According to Hartree-Fock, the O_{N} defect (site 2 of 3) in monoclinic C₂N₄SrZn (space group P2₁/m, monoclinic) (1 out of 16) has a net spin magnetic moment per cell of 1 μB and a largest local magnetic moment (spin contribution) of 0.261 μB.